Crystal	Space group	Method	Remark	Bulk modulus B0 [GPa]
Mn2Fe intermetallic	C2/m, no. 12	DFT-PBEsol	-	318
Tl2MnSnBr6	R-3	PET-OMat-S (machine-learned potential)	-	21
Rb2Ag2HfTe4 (rubidium silver hafnium telluride)	C222, no. 21	DFT-PBEsol	-	22
Bi3YC6N12	R3, no. 146	MACE-MPA-0 (machine-learned potential)	-	81
Sc6AsS5	C2/m, no. 12	DFT-r2SCAN	-	102
GaSnBi intermetallic	Cm, no. 8	SevenNet-l3i5 (machine-learned potential)	doubtful: it relaxed to a cell whose proportions differ from the given one's by over 8%	41
Ru2NiCuAl4 intermetallic	I4mm, no. 107	SevenNet-0 (machine-learned potential)	-	158
BaSrAgBi intermetallic	F-43m, no. 216	PET-OMat-S (machine-learned potential)	-	28
Sr2ScTiO6	Fm-3m	DFT-PBEsol	-	156
ScY3Si6Ge6	Cm, no. 8	DFT-PBEsol	-	90
AlGaPbBr6 (aluminum gallium lead bromide)	R3, no. 146	MACE-MPA-0+D3(BJ) (machine-learned potential)	-	8
Cd4SeTe3	Amm2	DFT-PBEsol	-	44